DFT results

formula; space group; case; method; remark; electron affinity [eV]
KSbZn(11-20) surface; P-6m2; t_film = 4.5 Å; DFT-LDA; -; 2.72
FrLiPo; P4/nmm; (100) surface, 7.7 Å film; hybrid DFT (HSE06); -; 2.31
In7GaSe8; Cm; sheet, 1 layer; HSE06+D3(BJ); doubtful; 4.02
ordered Cd0.5Hg0.5S; -; (100)-oriented film, t_film ≈ 10 Å, surface ∥ parent {110}_cubic, outermost S → Se; DFT (PBEsol); -; 4.62
Ba3Cu2O5; -; (010) film, about 8 Å thick (on the ordered crystal's own axes), with Pb for the outermost Ba; hybrid DFT (HSE06); doubtful; 3.31
Ag2GeS2Te(100) surface; Imm2; t_film = 8.3 Å; hybrid DFT (HSE06); -; 4.04
BiKS2(11-20) surface; P-3m1; t_film = 8.1 Å; LAK; -; 2.28
BaO3PtSr(100) surface; C2/m; t_film = 19.4 Å; SCAN+rVV10; -; 1.40
CaPSe3; P21/c; (100) surface, 11.3 Å film; hybrid DFT (HSE06); -; 3.09
Ba4BrSbTe2(100) surface; I4/mmm; t_film = 3.4 Å; DFT-LDA; -; 2.54
O4SiSr2(001) surface; Fddd; t_film = 6.4 Å; r2SCAN+D4; -; 2.04
Sn3S4Se2; R3; sheet, 2 layers; MS-PBEl; doubtful; 4.80
KLaS2(11-20) surface; R-3m; t_film = 4.2 Å; DFT-LDA; -; 2.15
ordered BiSbSe0.5S0.5Te2; -; 2D form; HSEsol; -; 4.50
Br2LuS2Sc; Pmm2; 2D form, 2L; DFT (r2SCAN); doubtful; 4.54
FLa2NSe(110) surface; C2/m; t_film = 11.4 Å; DFT (r2SCAN); -; 2.32